Computed values

compound & symmetry & case & method & remark & result & observed \\
\hline
thortveitite-type calcium pyroarsenate & C2/m & - & HSE06 & - & calculated direct gap E$_{g}$^dir 5.74 eV & - \\
LiBaAgS$_{2}$ & I-4m2 & - & HSE06 & - & calculated direct gap E$_{g}$^dir 2.27 eV & - \\
LuFe$_{4}$Hf$_{3}$O$_{12}$ & P1 & - & r2SCAN+U & - & calculated direct gap E$_{g}$^dir 1.73 eV & - \\
Rb$_{2}$NaHoF$_{6}$ & I4/m & - & HSE06 & 4f levels left out & calculated direct gap E$_{g}$^dir 9.02 eV & - \\
Ac4Te5S & P21/m & - & HSE06 & - & calculated direct gap E$_{g}$^dir 0.87 eV & - \\
Li$_{2}$CeAs$_{2}$ & P-3m1 & - & r2SCAN & - & calculated direct gap E$_{g}$^dir 0.79 eV & - \\
RaTiS3 & Pm-3m & - & HSE06 & - & calculated direct gap E$_{g}$^dir 0.67 eV & - \\
Li$_{2}$GeAs$_{2}$ & C2/c & - & HSE06 & - & calculated direct gap E$_{g}$^dir 1.42 eV & - \\
Cs$_{2}$RbYF$_{6}$ & Fm-3m & - & HSE06 & - & calculated direct gap E$_{g}$^dir 8.44 eV & - \\
SnO & Pmn21 & - & HSE06 & - & calculated direct gap E$_{g}$^dir 2.77 eV & SnO (P4/nmm): smallest direct gap = 2.27 eV \\
TlTaN$_{2}$Br$_{6}$ & I-4m2 & - & r2SCAN+rVV10 & - & calculated direct gap E$_{g}$^dir 2.01 eV & - \\
LuBiV$_{2}$O$_{8}$ & I-4m2 & - & HSE06 & - & calculated direct gap E$_{g}$^dir 4.21 eV & - \\
Sr$_{2}$C$_{2}$S & P4/nmm & - & HSE06 & - & calculated direct gap E$_{g}$^dir 3.57 eV & - \\
KTaS$_{3}$ & P6$_{3}$mc & - & HSEsol & - & calculated direct gap E$_{g}$^dir 0.66 eV; mass density 4.21 g/cm3; ΔE vs. competing phases 46 meV/atom & - \\
Be4TeSe3 & I-42m & - & HSEsol & - & calculated direct gap E$_{g}$^dir 2.94 eV; calculated E$_{gap}$ with SO coupling 2.73 eV; mass density 4.63 g/cm3; ΔE vs. competing phases 25 meV/atom & - \\
BaCO$_{3}$ (barium carbonate) & R3m & - & r2SCAN0 & - & calculated direct gap E$_{g}$^dir 7.71 eV; mass density 4.41 g/cm3; ΔE vs. competing phases 22 meV/atom & BaCO3 (Pnma): density = 4.3 g/cm³ (synthetic) \\
Cs2NiSbP & P21/m & - & HSE06 & - & calculated direct gap E$_{g}$^dir 1.69 eV & - \\
UO2(OH) & Cm & - & HSE06 & - & calculated direct gap E$_{g}$^dir 3.12 eV & - \\
MgBeTe2 & Pna21 & - & HSE06 & - & calculated direct gap E$_{g}$^dir 3.26 eV & - \\
Rb$_{2}$VF$_{5}$ & P4/mmm & - & r2SCAN+U & - & calculated direct gap E$_{g}$^dir 2.03 eV & - \\
WICl & P1 & spin-restricted & r2SCAN+rVV10 & - & calculated direct gap E$_{g}$^dir 2.05 eV & - \\
Cs$_{2}$PtAs$_{2}$ & P2$_{1}$/c & - & HSE06 & - & calculated direct gap E$_{g}$^dir 0.91 eV & - \\
Cs$_{3}$Sc$_{2}$Sb$_{3}$ & C2/m & - & HSE06 & - & calculated direct gap E$_{g}$^dir 1.61 eV & - \\
Zn(OH)$_{2}$ (zinc(II) hydroxide) & Cmc2$_{1}$ & spin-restricted & r2SCAN+rVV10 & - & calculated direct gap E$_{g}$^dir 2.83 eV & - \\
LuBiTe$_{3}$ & P3m1 & - & HSE06 & - & calculated direct gap E$_{g}$^dir 1.51 eV & - \\
K$_{10}$Pt$_{5}$Cl$_{24}$ & P4/mmm & - & HSEsol & - & calculated direct gap E$_{g}$^dir 1.71 eV; calculated E$_{gap}$ with SO coupling 1.65 eV; mass density 3.27 g/cm3; ΔE vs. competing phases 40 meV/atom & - \\
Ba3Pb4Te5Se2 & I4/mmm & - & HSE06 & - & calculated direct gap E$_{g}$^dir 1.60 eV & - \\
VRhSn & F-43m & - & HSE06 & - & calculated direct gap E$_{g}$^dir 1.68 eV & - \\
HgAu$_{2}$SnSe$_{4}$ & I222 & - & HSE06 & - & calculated direct gap E$_{g}$^dir 1.39 eV & - \\
Sr$_{3}$Os$_{2}$Tc$_{2}$O$_{12}$ & C2 & - & r2SCAN & - & calculated direct gap E$_{g}$^dir 0.88 eV & - \\
Na$_{2}$FeIO$_{6}$ & R3 & - & r2SCAN & - & calculated direct gap E$_{g}$^dir 1.64 eV & - \\
Cs$_{2}$SiN$_{2}$ & Ibam & - & HSE06 & - & calculated direct gap E$_{g}$^dir 1.84 eV & - \\